CaZn₂ in Imma, pressure: 3 GPa by DFT (r2SCAN) => density of states within about 0.2 eV of the Fermi level 0.453 states/eV per atom